Simulation summary

Compound & System & Theory & Remark & Result \\
\hline
α-quartz SiO2(10-10) with 7.6 vicinal silanols per nm² & etch step (*O)3Si(OH) + HF(g) + NH3(g) → (*O)2SiF(OH) + *OH + NH3(g) (HF breaking the Si-O back bond, with NH3 as the proton's relay), 1.31 nm² surface cell & r²SCAN+rVV10 & not checked against measurements; a better way to the gas may need less & desorption energy of the gas-phase product 0.55 eV \\
H-covered Si(001)-2×1, strained by +3.0% in its plane & reaction H* + H* → H2(g) (recombinative desorption; both atoms leave one Si atom) with both atoms from the first of two neighbouring top atoms that aren't dimerised (SiH-H and SiH-H), 2.51 nm² cell & ωB97M-V//r²SCAN+rVV10 & not checked against measurements; includes a rearrangement after desorption & E$_{des}$ of the gaseous product -0.07 eV \\
Si$_{0.5}$Ge$_{0.5}$(100)-(2×1) with its dimer atoms each bearing one Cl & etch step (*Ge)GeCl3 + Cl(g) → *Ge• + GeCl4(g) (Cl• breaking the last Ge-Ge back bond; once the site has reacted with 2 Cl2), Ge site, starting bond distances to Cl/Cl/Cl/Ge = 2.17/2.17/2.18/2.57 Å, 1.22 nm² cell & RPBE//r²SCAN+rVV10 & not checked against measurements; includes the strain of a crowded layer; one random arrangement of the alloy & desorption energy (E$_{des}$) of the gas-phase product -0.21 eV \\